Nb4VW3 in Pmmn | r²SCAN | number of electrons in occupied 4d states per Nb atom: 4.3 | centroid of the occupied Nb 4d PDOS (E_F = 0): -1.91 eV | number of electrons in occupied 3d states per V atom: 3.8 | centroid of the occupied V 3d PDOS (E_F = 0): -1.42 eV | number of electrons in occupied 5d states per W atom: 4.9 | centroid of the occupied W 5d PDOS (E_F = 0): -2.26 eV